* Ag3Cu2AuIn2 [Pmm2]: DFT-LDA (remark: doubtful: it includes the strain energy of another functional's geometry) excess enthalpy over a mechanical mixture of Pmm2 Ag3Cu3In2 and Pmm2 Ag3Au3In2 -10.02 meV/atom